crystal; space group; system; method; result
Co2Ni; R-3m; -; r2SCAN; formation energy -0.01 eV/atom
CuNi4O8; R-3m; element: Li; r²SCAN+U; "mean voltage of filling it with Li 4.37 V; capacity on filling it with Li 62 mAh/g"